InGaAsP (R3m) by AFQMC on cohesion (against r2SCAN) -> correction by AFQMC to the cohesive energy 0.11 eV per atom
Fe2Si3 (P-3m1) by r²SCAN (remark: not an altermagnet) -> spin polarisation of a current along its best direction 0.00 %, largest altermagnetic splitting 0.00 eV, mean altermagnetic splitting 0.000 eV
MnSc2O4 (Fd-3m) by r2SCAN+U -> volume 12 Å³ per atom
HfV2B2 (I4/mmm) by r²SCAN -> bulk modulus 227 GPa